crystal, space group, system, theory, remark, result, expt.
diamond cubic Si, Fd-3m, Ga on Si's site, r²SCAN with HSE06 band edges, may be too deep; only probably shallow; this method missed its lab check, transition level ε(0/-1) measured from the VBM 0.14 eV; transition level ε(0/-1) measured down from the CBM 1.00 eV, "Si (Fd-3m): defect level above the valence band = 0.07 eV (for Ga, 298 K, acceptor); Si (diamond, Fd-3m): defect level above the valence band = 72 meV (for Ga, acceptor, substitutional)"
C-for-S substitution in a freestanding 1T-phase HfS₂ monolayer, -, -, r²SCAN+rVV10, such values missed their lab check, transition level ε(+2/+1) measured from the VBM -0.04 eV; transition level ε(+2/+1) measured down from the CBM 1.66 eV; position of the +2/+1 defect transition level relative to E_vac -6.74 eV, -
beta-Si₃N₄, P6₃/m, substitutional bismuth on the silicon site, DD-RSH-CAM, "spin-orbit coupling matters here, and is left out; a charge may not be stable; an unsure finite-size correction; the carriers may be the host's own; this method missed its lab check", transition level ε(-3/-5) measured from the VBM 6.61 eV; transition level ε(-3/-5) measured down from the CBM 0.27 eV, -
α-quartz SiO₂, -, "complex formed by an oxygen vacancy and substitutional aluminum on the silicon site, lowest-energy structure taken separately for each charge", r2SCAN, its two charges lie on unlike sites or axes; not checked against measurements, "transition level ε(+1/-1) measured from the VBM 3.07 eV; dε(+1/-1)/dP, referenced to the VBM -3 meV/GPa; ∂(E_CBM − ε(+1/-1))/∂P 96 meV/GPa", -
substitutional Sn on the Mo site in freestanding 2H-MoS₂ monolayer, -, -, HSE06, such values missed their lab check, transition level ε(+1/0) measured from the VBM 0.39 eV; transition level ε(+1/0) measured down from the CBM 1.83 eV; position of the +1/0 defect transition level relative to E_vac -5.99 eV; transition level ε(0/-1) measured from the VBM 1.25 eV; transition level ε(0/-1) measured down from the CBM 0.97 eV; position of the 0/-1 defect transition level relative to E_vac -5.12 eV, -
orthorhombic Sb₂Se₃, -, "substitutional zinc on the antimony site, at the 4c position, 6 × Se at ⟨d⟩ = 2.95 Å", HSE06, not checked against measurements, transition level ε(+1/-1) measured from the VBM 0.43 eV; transition level ε(+1/-1) measured down from the CBM 1.03 eV, -
zinc blende Ge₀.₅Si₀.₅, F4̄3m, substitutional magnesium on the silicon site, HSE06, may be too deep, transition level ε(0/-1) measured from the VBM 0.44 eV; transition level ε(0/-1) measured down from the CBM 0.65 eV; transition level ε(-1/-2) measured from the VBM 0.69 eV; transition level ε(-1/-2) measured down from the CBM 0.40 eV, -
zinc-blende InP, F-43m, Ge on P's site, DD-RSH-CAM, a charge may not be stable; this method missed its lab check, transition level ε(+1/0) measured from the VBM 0.05 eV; transition level ε(+1/0) measured down from the CBM 1.40 eV, -
ordered In₀.₇₅Al₀.₂₅As, P4̄3m, "interstitial sodium, ordered phase of the alloy", HSE06 + a hydrogenic model with r²SCAN's band mass, "a lower state may be missing; spin-orbit coupling matters here, and is left out; this method missed its lab check", transition level ε(+1/0) measured from the VBM 1.04 eV; transition level ε(+1/0) measured down from the CBM 0.00 eV, -
Ge adatom on free-standing monolayer 2H-WS₂, -, -, r²SCAN+rVV10, such values missed their lab check, transition level ε(+2/+1) measured from the VBM -0.20 eV; transition level ε(+2/+1) measured down from the CBM 2.17 eV; position of the +2/+1 defect transition level relative to E_vac -6.15 eV; transition level ε(+1/0) measured from the VBM 0.73 eV; transition level ε(+1/0) measured down from the CBM 1.25 eV; position of the +1/0 defect transition level relative to E_vac -5.22 eV, -
3C-SiC, F-43m, Na on Si's site, r²SCAN with HSE06 band edges, -, transition level ε(0/-1) measured from the VBM 1.81 eV; transition level ε(0/-1) measured down from the CBM 0.42 eV, -
Si on Se's site in free-standing monolayer InSe, -, -, HSE06, such values missed their lab check, transition level ε(-1/-2) measured from the VBM 2.67 eV; transition level ε(-1/-2) measured down from the CBM -0.40 eV; position of the -1/-2 defect transition level relative to E_vac -3.77 eV, -